First-principles data

HfZrO$_{4}$ (space group Pc), magnesium–magnesium complex (Mg$_{Hf}$–Mg$_{Hf}$), ordered alloy / DFT-r2SCAN (remark: Mg_Hf–Mg_Hf(-4) can rearrange into a lower defect; Mg_Hf–Mg_Hf(-4) may not be converged) / association energy (Mg$_{Hf}$′′ + Mg$_{Hf}$′′ → (Mg$_{Hf}$-Mg$_{Hf}$)′′′′, energy released on pairing) -0.57 eV
w-AlN, beryllium–vacancy complex (Be$_{Al}$–V$_{Al}$) / PBE0 (remark: Be_Al–v_Al can rearrange into a lower defect; v_Al can rearrange into a lower defect) / association energy (Be$_{Al}^{×}$ + V$_{Al}^{×}$ → (Be$_{Al}$-V$_{Al}$)$^{×}$, energy released on pairing) 0.72 eV / association energy (Be$_{Al}$′ + V$_{Al}^{×}$ → (Be$_{Al}$-V$_{Al}$)′, energy released on pairing) 0.19 eV / association energy (Be$_{Al}$′ + V$_{Al}$′ → (Be$_{Al}$-V$_{Al}$)′′, energy released on pairing) -0.07 eV / association energy (Be$_{Al}$′ + V$_{Al}$′′ → (Be$_{Al}$-V$_{Al}$)′′′, energy released on pairing) -0.52 eV
h-BN (space group P6$_{3}$/mmc), aluminum–boron complex (Al$_{B}$–B$_{N}$) / PBE0 / association energy (Al$_{B}^{×}$ + B$_{N}^{×}$ → (Al$_{B}$-B$_{N}$)$^{×}$, energy released on pairing) 0.69 eV / association energy (Al$_{B}^{×}$ + B$_{N}$′ → (Al$_{B}$-B$_{N}$)′, energy released on pairing) 0.61 eV / association energy (Al$_{B}^{×}$ + B$_{N}$′′ → (Al$_{B}$-B$_{N}$)′′, energy released on pairing) 0.54 eV
zinc-blende InP (space group F-43m), Cd on In's site next to Zn on In's site / DFT-HSE06 / association energy (Fermi energy at mid-gap, energy released on pairing) -0.29 eV / association energy (Fermi energy at the conduction band edge, energy released on pairing) -0.29 eV